Simulation summary

| Crystal | Symmetry | Method | Shear modulus G [GPa] | Young's modulus (Y) [GPa] |
|---|---|---|---|---|
| Th$_{3}$La$_{2}$ | R-3m | r2SCAN+rVV10 | 29.7 | 71.5 |
| YMn3Co2 | Cmmm | r²SCAN | 60 | 150 |
| AlMnSi$_{2}$ | Cmcm | r²SCAN | 108 | 265 |
| Al$_{2}$Mn$_{2}$Th | I4/mmm | r²SCAN | 49 | 124 |
| MnLi$_{12}$O$_{7}$ | R-3m | r2SCAN+U | 72 | 173 |
| Be$_{2}$As$_{2}$O$_{7}$ | P-1 | r²SCAN | 129 | 318 |
| Ni$_{2}$Fe$_{4}$Y$_{9}$ | P-1 | r²SCAN | 22 | 58 |
| Fe4AlGeSi4 | P4/mmm | r²SCAN | 128 | 316 |
| Ta$_{2}$Sn$_{4}$Zr$_{2}$O$_{13}$ | P1 | r²SCAN | 61 | 153 |
| MoCrInC | P-6m2 | GGA-PBEsol | 87 | 224 |
| BaBe$_{2}$BO$_{3}$F$_{3}$ | P6$_{3}$22 | r2SCAN+rVV10 | 46 | 117 |
| CoErGe | P6$_{3}$mc | r²SCAN | 62 | 152 |